Calculated properties

DFT-PBEsol gives AgAlO2 (space group P63/mmc) (+2.25% shear strain between [0001] and [11-20]) an E(ε) − E(0) of 0.330 meV/atom and a shear component of the stress tensor of 0.455 GPa.